HSE06 gives Sr4Zr3O10 (I4/mmm) (+3% uniaxial strain parallel to [100]) a theoretical smallest direct gap of 5.028 eV, an energy relative to the unstrained cell of 9.895 meV/atom and a uniaxial stress, positive in tension of 7.077 GPa.
r2SCAN predicts that TiRuNiSi3 (R3m) (cell parameters taken from WRuNiSi3) has a mean distance to the nearest neighbour of 2.378 Å and a mean distance from the Ti site to its 10 nearest neighbours of 2.642 Å.